First-principles data

According to HSE06@PBE, BaGeO3 (Amm2) has a calculated minimum direct energy gap of 2.820 eV.

According to GGA-PBEsol, Ba2ZnWO6 (Fm-3m) (-1.2% uniaxial strain along [110]) has a calculated minimum direct energy gap of 3.104 eV.

At the PBE0 level, InGa2Sb3 (P3m1) (remark: doubtful: the step to a band edge, which was taken from another method's bands, may not hold here) shows a calculated minimum direct energy gap of 0.646 eV.

According to GGA-PBE, SnSi4C5 (I-4m2) (sheared by +5.4% between the [100] and [001] axes) has a calculated minimum direct energy gap of 1.205 eV.

According to revTPSS, SrAl2TiO6 (P4/mmm) (on the lattice of SrAl2HfO6) has a calculated minimum direct energy gap of 0.892 eV.

In the lab, unstrained LiCl (Fm-3m) shows a band gap of 9.5 eV (approximate, exciton absorption not clearly separated, optical absorption). At the r²SCAN level, rocksalt lithium chloride ((110)-plane biaxial strain: +1%) shows a calculated minimum direct energy gap of 7.159 eV.

At the r²SCAN+D3(BJ) level, In2GaAlAs4 (P3m1) shows a calculated minimum direct energy gap of 0.374 eV.

At the HSE06@PBE level, corundum-type Mg4Ta2O9 (P-3c1) ((11-20)-plane biaxial strain: +1.5%) shows a calculated minimum direct energy gap of 6.176 eV.

At the GGA-PBEsol level, Cd3SeTe2 (I-4m2) (at 1.5 gigapascals) shows a calculated minimum direct energy gap of 0.550 eV.

According to GFN1-xTB (tight binding), AlB7N8 (Cmm2) (-3% uniaxial deformation along [001], cell otherwise fixed) has a calculated minimum direct energy gap of 2.598 eV.

At the HSE06@PBE level, ZrSi5N8 (Pm) (cell parameters taken from GeSi5N8) shows a calculated minimum direct energy gap of 4.527 eV.

As measured, Cu2HgSnSe4 (I-42m) has a band gap of 0.17 eV (tetragonal). According to B3LYP, stannite Cu2HgSnSe4 (I-42m) has a calculated minimum direct energy gap of 0.561 eV.

At the HSE06@PBE level, a free-standing 2D crystal of AlBP2 shows a calculated minimum direct energy gap of 2.481 eV.

At the GGA-PBEsol level, Al2Ga4P3As3 (P1) (-3% uniaxial deformation along [010], cell otherwise fixed) shows a calculated minimum direct energy gap of 1.360 eV.

At the DFT-LDA level, a sheet of Sn4S3Se shows a calculated minimum direct energy gap of 1.046 eV.

Experiment gives unstrained K0.5Bi0.5TiO3 (alloy, P4mm) an optical gap of 3.01 eV (ceramic, direct, (αhν)^2 plot, UV-visible Tauc plot). At the HSEsol level, KBiTi2O6 (Fm-3m) (cell parameters taken from KBiZr2O6) shows a calculated minimum direct energy gap of 2.101 eV.